Calculated properties

HfSi4Ge2C7 (Cm); GGA-PBEsol; cell volume per atom 11.5 A^3/atom
K<sub>4</sub>Pt<sub>2</sub>Te<sub>3</sub>Se (Cm, monoclinic); HSE06 hybrid DFT; cell volume per atom 31.7 A^3/atom